- Ge₂PbSi₂ in Cm, with the lattice vectors of SnSi₂Ge₂: PBEsol density of states N(E) averaged over approximately E_F ± 0.2 eV 0.088 states/eV per atom
- AgAs₂BaZn in I4̄m2, with the lattice vectors of BaCuZnAs₂: rSCAN density of states N(E) averaged over approximately E_F ± 0.2 eV 0.373 states/eV per atom
- CdRh₂Zr₃ in Fmmm: TPSS density of states N(E) averaged over approximately E_F ± 0.2 eV 0.901 states/eV per atom
- In₂Te in R3̄m: vdW-DF-cx density of states N(E) averaged over approximately E_F ± 0.2 eV 0.355 states/eV per atom
- hexagonal Pd2Ge in P-62m: r2SCAN density of states N(E) averaged over approximately E_F ± 0.2 eV 0.237 states/eV per atom
- OsSi₂ in P4/mmm: r2SCAN density of states N(E) averaged over approximately E_F ± 0.2 eV 0.192 states/eV per atom
- Cu₃HfTi₂ in P3̄m1, with the lattice vectors of HfTi₂Zn₃: r2SCAN density of states N(E) averaged over approximately E_F ± 0.2 eV 0.635 states/eV per atom, spin polarization near E_F 6.74 %, maximum atom-resolved spin moment 0.957 μ_B
- ordered Zr₀.₂₅Hf₀.₇₅C in Pmmm: HSEsol density of states N(E) averaged over approximately E_F ± 0.2 eV 0.086 states/eV per atom